DFT results

## tetragonal F1 La1 Mn1 Si1 [P4/nmm, No. 129]
r²SCAN results
net magnetic moment μ: 0.00 μ_B/atom